According to BEEF-vdW, InGa5Bi6 (P3m1) (remark: without LO-TO splitting) has an ω_max(Γ) of 162 cm⁻¹.

According to MACE-MPA-0 (machine-learned potential), AlRuSr2O6 (Fm-3m) (+1% biaxial strain in the (001) plane) (remark: not the ground state; without LO-TO splitting) has an ω_max(Γ) of 723 cm⁻¹.

According to r²SCAN, VZnAgO4 (I-4) (+1.6% biaxial strain in the (100) plane, other dimensions held) (remark: without LO-TO splitting) has an ω_max(Γ) of 845 cm⁻¹.

At the r2SCAN+D3(BJ) level, TiCsO6I (P312) (-1% biaxial strain in the (0001) plane) (remark: without LO-TO splitting) shows an ω_max(Γ) of 705 cm⁻¹.

According to SevenNet-0 (machine-learned potential), InNi2Zn (Pmm2) (on the lattice of ZnPt2In) (remark: without LO-TO splitting) has an ω_max(Γ) of 151 cm⁻¹.

At the r²SCAN level, Al3Ga2Ta (P-4m2) (on the lattice of HfGa2Al3) (remark: without LO-TO splitting) shows an ω_max(Γ) of 319 cm⁻¹.

According to GGA-PBEsol, ZnBaAsF (P4/nmm) (remark: without LO-TO splitting) has an ω_max(Γ) of 272 cm⁻¹.

At the GGA-PBEsol level, NiScLiSi (F-43m) (remark: without LO-TO splitting) shows an ω_max(Γ) of 461 cm⁻¹.